Simulation summary

r²SCAN predicts that CaSiP2 (I-42d) has a calculated Kane energy of the transition across the least direct gap of 0.00 eV. r²SCAN+D4 gives CdSb4Te7 (P-3m1) a calculated Kane energy of the transition across the least direct gap of 0.59 eV. r²SCAN gives In2TeS (#156) a calculated Kane energy of the transition across the least direct gap of 1.01 eV. r²SCAN predicts that the sodium zirconium selenide Na2ZrSe3 (#12) (gap: HSE06, wavelength: 589, thickness: 500) has a calculated Kane energy of the transition across the least direct gap of 0.00 eV. r²SCAN predicts that Be2TeSe (#122) has a calculated Kane energy of the transition across the least direct gap of 0.00 eV. r²SCAN gives Mg2CdTe3 (Cc) (gap: HSE06, wavelength: 589, thickness: 30) a calculated Kane energy of the transition across the least direct gap of 7.84 eV. r²SCAN predicts that Cu2SiS3 (#36) (gap: G0W0, wavelength: 248, thickness: 500) has a calculated Kane energy of the transition across the least direct gap of 0.11 eV. r²SCAN gives lanthanum stannate pyrochlore a calculated Kane energy of the transition across the least direct gap of 0.00 eV. r²SCAN predicts that AlGeTe3 (P-31m) has a calculated Kane energy of the transition across the least direct gap of 0.01 eV. r²SCAN gives the barium bismuth oxide BaBi2O6 (#162) a calculated Kane energy of the transition across the least direct gap of 0.06 eV. r²SCAN+rVV10 predicts that the lithium barium telluride Li2BaTe2 (#139) has a calculated Kane energy of the transition across the least direct gap of 0.00 eV. r²SCAN predicts that the rubidium indium tungsten oxide RbInW2O8 (#164) has a calculated Kane energy of the transition across the least direct gap of 0.00 eV. r²SCAN+rVV10 gives chalcopyrite magnesium silicon phosphide a calculated Kane energy of the transition across the least direct gap of 0.00 eV. r²SCAN gives In2SeS (#156) a calculated Kane energy of the transition across the least direct gap of 2.72 eV. r²SCAN predicts that CaHf(BO3)2 (#148) (gap: HSE06, wavelength: 589, thickness: 500) has a calculated Kane energy of the transition across the least direct gap of 0.24 eV. r²SCAN+rVV10 gives RbLiBeTe2 (Cmme) (gap: HSE06, wavelength: 589, thickness: 500) a calculated Kane energy of the transition across the least direct gap of 0.00 eV. r²SCAN gives Ba3IrO6 (C2/m) a calculated Kane energy of the transition across the least direct gap of 0.01 eV. r²SCAN predicts that Ba3Ga4O9 (P-1) has a calculated Kane energy of the transition across the least direct gap of 0.00 eV and a calculated height of the onset of absorption above the band gap of 0.29 eV. r²SCAN predicts that the magnesium zinc sulfide MgZnS2 (#33) has a calculated Kane energy of the transition across the least direct gap of 10.97 eV. r²SCAN+rVV10 predicts that Mg2HgCdSe4 (I-42m) has a calculated Kane energy of the transition across the least direct gap of 6.38 eV. r²SCAN+rVV10 gives chalcopyrite copper aluminum disulfide a calculated Kane energy of the transition across the least direct gap of 0.00 eV. r²SCAN predicts that the potassium mercury tin telluride K2HgSnTe4 (#121) (gap: HSE06, wavelength: 589, thickness: 500) has a calculated Kane energy of the transition across the least direct gap of 0.68 eV. r²SCAN+rVV10 gives Ag2CdSiTe4 (#121) a calculated Kane energy of the transition across the least direct gap of 3.93 eV. r²SCAN gives calcite-type AlBO3 (R-3c) a calculated Kane energy of the transition across the least direct gap of 0.21 eV. r²SCAN predicts that lithium gallate (LiGaO2) (#33) (gap: G0W0, wavelength: 589, thickness: 500) has a calculated Kane energy of the transition across the least direct gap of 2.56 eV. r²SCAN gives cristobalite-type boron phosphate (#82) (gap: HSE06, wavelength: 589, thickness: 500) a calculated Kane energy of the transition across the least direct gap of 0.18 eV. r²SCAN gives Sr2ZnGe2O7 melilite a calculated Kane energy of the transition across the least direct gap of 3.00 eV. r²SCAN gives the sodium indium sulfide NaInS2 (#166) a calculated Kane energy of the transition across the least direct gap of 0.00 eV. r²SCAN gives AgPS (#62) a calculated Kane energy of the transition across the least direct gap of 0.00 eV. r²SCAN predicts that ilmenite-type ZnTiO3 (R-3) (gap: HSE06, wavelength: 589, thickness: 500) has a calculated Kane energy of the transition across the least direct gap of 0.03 eV. r²SCAN+rVV10 gives K2AgIrBr6 (P-3m1) a calculated Kane energy of the transition across the least direct gap of 0.00 eV. r²SCAN gives the magnesium hafnium nitride MgHfN2 (#141) a calculated Kane energy of the transition across the least direct gap of 0.00 eV.